{"compound": "Ca/1H-MoSe2 monolayer with one upper-face Se monovacancy (one Ca atom, no substrate)", "system": "landing site for approach from below", "method": "r2SCAN+rVV10", "net Bader charge of Ca [e]": 1.48, "m_Hirshfeld(Ca) [μ_B]": 0.00, "total spin moment M_tot [μ_B]": 2, "closest Ca–Se distance [angstrom]": 2.71, "closest Ca–Mo distance [angstrom]": 3.40}
{"compound": "calcium fluoride", "space_group": "Fm-3m, no. 225", "system": "oxygen incorporated on the fluorine sublattice (OF), charge -1, atom: Ca with 1 O at 2.22 Å and 7 F at 2.38 to 2.49 Å, 2.2 Å from the defect", "method": "r2SCAN", "ground-state partial charge on calcium from Bader analysis [e]": 1.65, "Δq_Bader(Ca) relative to the pristine bulk [e]": -0.04}